Formula, Space group, System, Method, Result
nickel silicide NiSi2, No. 225, "uniaxially strained by -3% along [110], zero transverse strain", DFT (PBEsol), average nearest-neighbour interatomic distance 2.300 Å; distance from silicon to the closest atom in its first coordination shell 2.300 Å; d_max from Si to its first coordination shell 2.322 Å
ordered Si0.5Ge0.25Sn0.25, No. 156, "under biaxial strain of +2% in the (0001) plane, other dimensions fixed", DFT (PBE), average nearest-neighbour interatomic distance 2.515 Å; distance from germanium to the closest atom in its first coordination shell 2.462 Å; d_max from Ge to its first coordination shell 2.539 Å